With DFT-r2SCAN, we obtain for Sc<sub>6</sub>Pt<sub>5</sub>Ge (space group #10) a volume per atom of 17.9 Å³/atom.
With r2SCAN+rVV10, we obtain for ordered HgSe<sub>0.5</sub>S<sub>0.5</sub> (space group #115) a Hg 5d orbital occupancy per atom of 10, a mercury 5d band centre (filled states only, Fermi level at zero) of -6.62 eV, a Se 4p orbital occupancy per atom of 5.0, a selenium 4p band centre (filled states only, Fermi level at zero) of -2.54 eV, a S 3p orbital occupancy per atom of 5.0 and a sulfur 3p band centre (filled states only, Fermi level at zero) of -2.92 eV.
With r2SCAN+rVV10, we obtain for GaNpSn2Br8 (space group P2/m) a density of states effective mass for electrons of 9.2 m_0, a conduction band effective density of states N<sub>c</sub> at room temperature of 7e+20 per cm³, a gap to the next-higher conduction band in the same spin channel of 0.08 eV, a m<sub>h</sub>* of 8.3 m_0, a hole density-of-states effective mass of 7.2 m_0 and an effective density of states in the valence band at room temperature of 4.8e+20 per cm³.
With DFT-HSE06, we obtain for C14H14BrFO (space group P1) a theoretical VBM–CBM gap of 4.28 eV.
With DFT-r2SCAN, we obtain for YAgF4 (space group P4/mmm) a V<sub>zz</sub>(Ag) of -3.67 ×10²¹ V/m², an electric field gradient asymmetry η at the silver nucleus of 0.00, a V<sub>zz</sub>(Y) of 2.92 ×10²¹ V/m², an electric field gradient asymmetry η at the yttrium nucleus of 0.00, a V<sub>zz</sub>(F) of -1.99 ×10²¹ V/m² and an electric field gradient asymmetry η at the fluorine nucleus of 0.51.
With r2SCAN+U+rVV10, we obtain for KLiCo2Cl6 (space group C2/c) an average Bader charge of K of 0.87 e, an average Bader charge of Li of 0.90 e, an average Bader charge of Co of 1.24 e and an average Bader charge of Cl of -0.71 e.
Calculations on NdCoSi2 (space group Cmcm) with DFT-r2SCAN yield a Nd-5d N(E<sub>F</sub>) per eV per Nd atom of 0.50, a Co-3d N(E<sub>F</sub>) per eV per Co atom of 0.78 and a Si-3p N(E<sub>F</sub>) per eV per Si atom of 0.21.
Calculations on Sr<sub>2</sub>NiPaO<sub>6</sub> (space group #12) with r2SCAN+U yield a volume per atom of 13.6 Å³/atom.
With DFT-r2SCAN, we obtain for ZrGeO<sub>4</sub> (space group #141) a Pugh's ratio B/G of 2.38, a longitudinal wave velocity of 7.87 km s⁻¹, a speed of sound (transverse waves) of 4.08 km s⁻¹, an average sound speed v<sub>avg</sub> of 4.57 km s⁻¹, a Debye temperature T<sub>D</sub> of 598 K and an amorphous limit of the lattice thermal conductivity of 1.7 W m⁻¹ K⁻¹.
With DFT-r2SCAN, we obtain for Na<sub>3</sub>MnCr<sub>3</sub>S<sub>8</sub> (space group #166) a nearest-neighbour Mn–S distance of 2.38 Å, a nearest-neighbour Cr–S distance of 2.42 Å and a nearest-neighbour Na–S distance of 2.83 Å.
With r2SCAN+rVV10, we obtain for C<sub>24</sub>H<sub>30</sub>N<sub>8</sub>NiO<sub>12</sub> (space group #2) a magnetic moment of 0.03 Bohr magnetons per atom.
With r2SCAN+U, we obtain for Sr<sub>10</sub>Fe<sub>5</sub>WMo<sub>4</sub>O<sub>30</sub> (space group #2) a nearest-neighbour Mo–O distance of 1.87 Å, a nearest-neighbour W–O distance of 1.90 Å, a nearest-neighbour Fe–O distance of 1.94 Å and a nearest-neighbour Sr–O distance of 2.58 Å.
With DFT-r2SCAN, we obtain for Cu<sub>6</sub>Zn<sub>5</sub>Ga (space group #65) a Cu-3d N(E<sub>F</sub>) per eV per Cu atom of 0.064, a Zn-3d N(E<sub>F</sub>) per eV per Zn atom of 0.006, a Ga-4s N(E<sub>F</sub>) per eV per Ga atom of 0.063 and a Ga-4p N(E<sub>F</sub>) per eV per Ga atom of 0.34.
With DFT-r2SCAN, we obtain for Y<sub>2</sub>ZnO<sub>4</sub> (space group #227) a max. NQR freq. (O) of 1.05 MHz.
Calculations on CsKYb<sub>2</sub>P<sub>2</sub> (space group #99) with r2SCAN+rVV10 yield a volume per atom of 31.9 Å³/atom.
Calculations on Sr2AuGa7 (space group P4mm) with DFT-r2SCAN yield a bandwidth of hyperbolic dispersion of 0.00 eV and an interband ε<sub>2</sub> averaged over 800–2500 nm of 26.